Simulation summary

We ran rev-vdW-DF2 on the band of the symmetric N-H stretch of weakly hydrogen-bonded NH2 bonded to Si (one mode per cell) at the reacting site after the step N-H* + SiMe3(NMe2) → N-SiMe3* + HNMe2 on Si(100)-(2×1) surface made up of H–Si–Si–NH2 dimers with all NH2 groups on one side of the row (cell covering 1.2 square nanometres) (remark: the product may have lower forms) and found that its mean length of the bonds involved in the stretch is 1.023 Å.